Computed values

brookite TiO2(111) (Pbca, free-standing slab, 6 cation layers) (hkl relative to a 9.2 Å × 5.4 Å × 5.1 Å cell, unpassivated) was studied in r²SCAN on r²SCAN+rVV10 geometries (remark: not checked against measurements; these methods wrongly put other TiO2 phases below rutile), where its excess energy over the rutile-type (P42/mnm) bulk crystal equals 162.9 meV per cation and its ΔE_bulk of the parent crystal vs. rutile (P42/mnm) equals -28.7 meV per cation.